First-principles data

Al3Sc [Pm-3m], Cu on Al's site
functional: DFT (r2SCAN)
remark: not checked against measurements
formation energy above that of the most favorable Cu site, at the Al-rich extreme where the formation energy of a native defect falls to zero: 0.00 eV
formation energy above that of the most favorable Cu site, at the Sc-rich extreme where the formation energy of a native defect falls to zero: 0.00 eV
E_f − E_f,min for Cu sites at mid-range chemical potentials: 0.00 eV

methylated amorphous SiO2 (a model of SiOCH), with 2.8 Si-CH3 and 1.4 OH per nm², reaction OH* + CF3COOH → O2CCF3* + H2O, 1.45 nm² cell, gas at 10 Pa
functional: transition-state theory on r2SCAN+rVV10
remark: this method missed its lab check on sticking probabilities; one patch of a glass that a learned potential made; the slab may have a lower form
Arrhenius activation energy at 250 °C, relative to the adsorbed state: 1.02 eV
log10 A (s⁻¹), reaction from the adsorbed state, 250 °C: 12.2
log10 of the surface reaction rate constant relative to the adsorbed state, k in s⁻¹, T = 250 °C: 2.4
lg(k_rev/s⁻¹), T = 250 °C: 5.1
log10 of the reaction probability per impingement at T = 250 °C: -8.1

B-doped Cu Σ5 (210)[001] symmetric tilt grain boundary (fcc), substitutional at a Cu site 2.6 Å from the GB plane, one solute per 0.86 nm²
functional: DFT (r2SCAN)
remark: this method missed its lab check
E_seg vs. interstitial solute in bulk Cu (E_seg < 0: segregation favored): -0.80 eV

gaseous BH(NH3), name: amminehydridoboron
functional: r2SCAN-D4//ωB97X-D3(BJ)
remark: not checked against measurements; a ground state's spin is unsure; the ion is at best metastable; a dipole-bound anion wouldn't show in this basis
adiabatic electron affinity (anion is a weakly bound complex of fragments): -0.28 eV

adsorbed atomic Si on the Si-terminated surface of (111)-oriented C54 TiSi₂, top atoms shifted to the lowest form found in the cut's own cell, with a the shortest axis and c the longest
functional: PBEsol + transition-state theory with r2SCAN vibrations
remark: the same calculation in r2SCAN missed its lab check on pure metals' adatoms; a lower path may exist; the path runs obliquely to this direction
log10 of the in-plane defect diffusivity perpendicular to [1̄10] in cm²/s at 300 °C: -10.8
base-10 logarithm of the surface mass-transport coefficient δD in cm³ s⁻¹ across [1̄10] at 100 °C, stoichiometric material: -30.6
base-10 logarithm of the surface mass-transport coefficient δD in cm³ s⁻¹ across [1̄10] at 300 °C, stoichiometric material: -23.5
base-10 logarithm of the surface mass-transport coefficient δD in cm³ s⁻¹ across [1̄10] at 400 °C, stoichiometric material: -21.5

a-InGaZnO₄ (low density, 5.53 g/cc), In atom (bonded to 4 O; to 5 O without the defect; 2.50 Å from the defect) at an O vacancy (charge +2; the missing O was bonded to 2 In and 1 Ga; nearest metals In at 2.1 Å, In at 2.5 Å, Ga at 2.6 Å, Ga at 3.2 Å and Zn at 3.6 Å)
functional: HSE06 on r2SCAN geometries
remark: such values missed their lab check, which had only other elements; a learned potential made the glass; includes a lasting rearrangement of the glass
¹¹⁵In quadrupolar coupling constant C_Q: 329 MHz

polar orthorhombic (Pca21) HfO₂ with La on 12.5% of the cation sites and Ta on 12.5% of the cation sites, relaxed lattice parameters and positions (zero stress), one Hf₂₄La₄Ta₄O₆₄ SQS, no configurational averaging
functional: r2SCAN+rVV10
remark: not checked against measurements; the polar phase is strongly distorted
calculated VBM–CBM gap (counting any defect levels): 4.15 eV

gas-phase reaction La(SH)⁻ → La⁻ + SH
functional: ωB97M-V//ωB97X-D3(BJ)
remark: not checked against measurements; an atom's spin-orbit lowering may be too small
ΔE of dissociation at 0 K: 4.37 eV

the reaction cyclo[CH2CH2CH2CHCH2CH2CHCH]* → cod* + H* on Ir(111), cod: 1,5-cyclooctadiene
functional: harmonic transition-state theory on RPBE//rev-vdW-DF2
log₁₀ of the forward rate constant kf (s⁻¹) at 200 °C: 5.5
log₁₀ of the forward rate constant kf (s⁻¹) at 300 °C: 6.9
log₁₀ of the forward rate constant kf (s⁻¹) at 400 °C: 7.9
log10(k_rev/s⁻¹) at 300 °C, per site at unit coverages: 5.8

potassium adatom on a single layer of GaS in vacuum, with no substrate
functional: r2SCAN+rVV10
most stable charge state for EF at midgap: 1 e

GaN, point defect Pt_Ga, μ_tot(q = +2) = 1 μB, μ_tot(q = +1) = 2 μB
functional: HISS
generalized coordinate change ΔQ, charge states +2/+1: 1.81 amu^½ Å
largest single-atom relaxation between charge states +2 and +1: 0.14 angstrom

thermal ALD of NiAl on Al/Ni-terminated NiAl(110) using NiCl₂ and then AlH(CH₃)₂, doses: 10 Pa for 2 s then 100 Pa for 10 s, with 5 s purges
functional: a mean-field microkinetic model on RPBE//rev-vdW-DF2 (worse than guessing on published processes)
remark: this model missed its lab check; growth from the precursor alone may be false; saturation is unsure, as dense layers rebuild the surface; self-limited growth, off the film's composition
net Al growth per cycle at 100 °C: 0.00 atoms/nm²
net Ni growth per cycle at 100 °C: 11 atoms/nm²
net Al growth per cycle at 200 °C: 0.00 atoms/nm²
net Ni growth per cycle at 200 °C: 11 atoms/nm²
net Al growth per cycle at 300 °C: 0.022 atoms/nm²
net Ni growth per cycle at 300 °C: 10 atoms/nm²

W_5 on θ-TaN(0001) terminated by 1 ML NH at the next N sites, lowest-energy isomer identified, without surface reaction
functional: DFT (PBEsol)
remark: the same calculation in r2SCAN+rVV10 missed its lab check; a larger cell may hold a lower, longer shape; rests on an intact structure that is metastable against reacting with the surface; an idealized termination
cluster binding energy per atom vs. separated adatoms on the surface (positive = bound): 1.08 eV
energy to remove one atom from the cluster as an isolated adatom: 1.07 eV
excess energy per atom relative to the bulk metal: 2.98 eV
E_bind per atom, free-atom reference (positive = stable): 6.16 eV
energy required to break up into separate 3- and 2-atom clusters on the surface: 2.31 eV

elementary step HI* + * → H* + I* on Rh(111) with 6.0 I/nm² pre-adsorbed, in-plane cell area 1.01 nm²
functional: r2SCAN+rVV10//rev-vdW-DF2
remark: not checked against measurements; the slab's lower magnetic state isn't used
reaction energy at infinite separation of the adsorbed species: -1.00 eV

H loss from cyclo[CH₂CH₂CH₂CH₂CH₂]* to the surface, giving cyclo[CH₂CH₂CH₂CH₂CH]* + H*, on Mo(321)
functional: rev-vdW-DF2
remark: this method missed its lab check
reaction barrier measured from the adsorbed reactant: 0.35 eV
TS energy vs. gas-phase reactant: -0.30 eV

amorphous Si3N4 with 4.3 NH2 and 4.3 NH per nm², reaction [C6H3N3]H* + RuO4 → [C6H3N3]ORuO2(OH)* at a full inhibitor layer of benzotriazole (bound by benzotriazole + NH2* → C6H4N3* + NH3; 3.4 per nm²), less one molecule per cell,, 1.16 nm² cell, gas at 10 Pa
functional: transition-state theory on optB88-vdW//r2SCAN+rVV10
remark: not checked against measurements; its edge-sharing tetrahedra may be unusually reactive; one patch of a glass that a learned potential made; the slab has a lower form; with estimated vibrations
log10 of the net rate per site in s⁻¹ at 150 °C, for this reaction in the absence of competing ones: -3.6
log10 of the net rate per site in s⁻¹ at 250 °C, for this reaction in the absence of competing ones: -2.8
log10 of the net rate per site in s⁻¹ at 350 °C, for this reaction in the absence of competing ones: -2.5

ZrO₂:La,Si (P21/c monoclinic), La on 6.25% and Si on 3.12% of cation sites, compensating vacancies on 1.56% of O sites, relaxed lattice parameters and positions (zero stress), one Zr₂₉La₂SiO₆₃ SQS, no configurational averaging
functional: DFT (LDA)
remark: not checked against measurements; the monoclinic phase is strongly distorted
total energy relative to the ferroelectric orthorhombic phase (Pca21): -14.4 meV per formula unit

polar orthorhombic (Pca21) ZrO₂ with Si on 6.25% of the cation sites and Ce on 6.25% of the cation sites, zero stress, single Zr₂₈Si₂Ce₂O₆₄ SQS, single domain, axis 1 ∥ long axis, axis 3 ∥ P (fluorite reference)
functional: DFT (LDA)
remark: not checked against measurements
elastic constant C11: 339 GPa
elastic constant C22: 356 GPa
elastic constant C33: 337 GPa
elastic constant C23: 133 GPa
elastic constant C13: 119 GPa
elastic constant C12: 140 GPa

clean ruthenium (0001) surface, reaction [C5H14NSi]* + Ru(EtCp)(dmpd) → dmpd* + [C5H14NSi]Ru(EtCp)* (Ru(EtCp)(dmpd) = (2,4-dimethylpentadienyl)(ethylcyclopentadienyl)ruthenium) at a full inhibitor layer of (dimethylamino)trimethylsilane (bound by SiMe3(NMe2) → SiC5H14N* + ½ H2; 1.9 per nm²), A = 1.57 nm² per cell
functional: r2SCAN+rVV10
remark: not checked against measurements; from a constrained structure, not a true saddle
saddle-point energy relative to the isolated reactants: 4.00 eV
Ea from the adsorbed state: 4.70 eV

amorphous oxide with a metal composition of In:Ga:Zn = 2:1:2, Zn atom (bonded to 4 O; 3.69 Å from the defect) at an O vacancy (charge 0; the missing O was bonded to 1 In, 1 Ga and 1 Zn; nearest metals Ga at 1.5 Å, Zn at 1.6 Å, In at 2.2 Å, Zn at 3.3 Å and Zn at 3.4 Å)
functional: HSE06 on r2SCAN geometries
remark: such values missed their lab check; a learned potential made the glass
⁶⁷Zn NMR quadrupolar coupling parameter C_Q: 17.1 MHz

Mo native oxide, modeled as a-MoO₃ with 4.1 OH/nm², reaction O-H* + Ru(tmm)(CO)3 → O-Ru(CO)3(tmm·H)* (Ru(tmm)(CO)3 = tricarbonyl(trimethylenemethane)ruthenium) at a full inhibitor layer of 3-hexyne (bound by hexyne + H* → C6H11*; 2.7 per nm²), less one molecule per cell,, A = 1.46 nm², P = 10 Pa
functional: transition-state theory on HSE06-D3(BJ)//r2SCAN+rVV10
remark: not checked against measurements; a surface atom is drawn up, over an unknown barrier; an unconfirmed saddle; one patch of a glass that a learned potential made; with estimated vibrations
Arrhenius activation energy at 250 °C, relative to the adsorbed state: 1.68 eV
log10 of the surface reaction rate constant relative to the adsorbed state, k in s⁻¹, T = 250 °C: -3.5
lg(k_rev/s⁻¹), T = 250 °C: 0.4
log10 of the forward turnover frequency in s⁻¹ at 250 °C, neglecting the reverse reaction: -10.1

rutile GeO₂, point defect v_Ge, charge -1, spin 1/2, about Cs symmetry, nucleus: Ge with 6 O at 1.77 to 1.96 Å, 3.48 Å from the atom with the most spin, mean of 2 alike
functional: DD-PBE0 on HSE06 geometries
remark: the state is in doubt; the isotropic part lacks core polarization
a_iso(⁷³Ge): -0.61 MHz
⁷³Ge axial hyperfine parameter b (defined by A∥ = a + 2b): -0.11 MHz

Si(110), with one H on each top Si atom, after replacing 0.8 H per nm² by Cl, reaction H(surface) + 1/2 Cl2(g) → Cl(surface) + 1/2 H2(g), 1.25 nm² cell
functional: RPBE//r2SCAN+rVV10
remark: r2SCAN+rVV10 missed its lab check on metals
mean reaction energy between zero coverage and this coverage: -1.46 eV

amorphous HfO2 with 6.7 OH per nm², CF3COOH adsorbed, 1.19 nm² cell, gas at 10 Pa
functional: transition-state theory on r2SCAN+rVV10
remark: not checked against measurements; one patch of a glass that a learned potential made
log10 of the equilibrium fractional coverage by the intact molecule at 250 °C, ignoring reactions: -2.6

amorphous oxide with a metal composition of In:Ga:Zn = 2:3:1, O atom (bonded to 3 In; 3.29 Å from the defect) at an O vacancy (charge +2; the missing O was bonded to 2 In, 1 Ga and 1 Zn; nearest metals Ga at 1.7 Å, Zn at 2.1 Å, In at 2.4 Å, In at 2.5 Å and In at 3.5 Å)
functional: LAK on r2SCAN geometries
remark: such values missed their lab check; a learned potential made the glass; includes a lasting rearrangement of the glass
C_Q(¹⁷O): -4.24 MHz

amorphous oxide with a metal composition of In:Ga:Zn = 3:1:2, O atom (bonded to 1 In, 1 Ga and 1 Zn; 3.29 Å from the defect) at an O vacancy holding two H (charge +2; as one H on metal and a hydroxyl; the missing O was bonded to 4 In; nearest metals In at 2.0 Å, In at 2.2 Å, In at 2.3 Å, In at 2.5 Å and Ga at 3.5 Å)
functional: DFT (r2SCAN)
remark: not checked against measurements; a learned potential made the glass; includes a lasting rearrangement of the glass; without the cell's charged background, about 0.2 eV higher per unit of positive charge; with the core hole its sign may differ
ΔEB(O 1s, initial state) with respect to the pristine-film O average: 0.33 eV
O 1s binding energy shift in the initial-state approximation, relative to the same atom without the defect: -0.10 eV

w-Al₀.₇₅Sc₀.₂₅N with 2.08% of the anion sites occupied by C and 2.08% by O, relaxed lattice parameters and positions (zero stress), one Al₃₆Sc₁₂CN₄₆O SQS, no configurational averaging
functional: hybrid DFT (HSE06)
remark: this method missed its lab check
calculated VBM–CBM gap (counting any defect levels): 3.90 eV

gaseous SiHF3⁻, doublet, anion of: trifluorosilane
functional: ωB97X-D3(BJ)
remark: the ion is at best metastable
zero-point energy: 0.412 eV
lowest harmonic frequency: 242 1/cm
maximum harmonic vibrational wavenumber: 2065 1/cm

gas-phase dissociation GaMe3(AsH3) → GaMe3 + AsH3
functional: ωB97M-V//ωB97X-D3(BJ)
remark: not checked against measurements
D_0: 0.20 eV

gas-phase reaction ZrCl4(PH3) → ZrCl4 + PH3
functional: a collision-limit estimate on PBE0-D3(BJ)
remark: not checked against measurements
upper-bound log10 k(p→∞) at 200 °C, with k in s⁻¹: 11.9
upper-bound log10 k(p→∞) at 300 °C, with k in s⁻¹: 12.7

NH₃ + cyclo-(CH₂SiH₂CH₂SiH₂) → CH₃SiH₂CH₂SiH₂NH₂ transition state (gas phase), singlet path; second reactant: a molecular model of a carbosilane ring of two Si; surface modeled: a low-k organosilicate
functional: ωB97X-D3(BJ)
abs(ν_imag): 414 1/cm
Σq_Hirshfeld (atoms of reactant 1): 0.32 e

the reaction CH2NC(CH2)N* → CH2CN* + CH2N* on Si-terminated NiSi2(111)
functional: harmonic transition-state theory on rev-vdW-DF2
remark: this method missed its lab check on barriers
log₁₀ of the forward rate constant kf (s⁻¹) at 200 °C: 7.3
log₁₀ of the forward rate constant kf (s⁻¹) at 300 °C: 8.5
log₁₀ of the forward rate constant kf (s⁻¹) at 400 °C: 9.4
log10(k_rev/s⁻¹) at 300 °C, per site at unit coverages: 9.5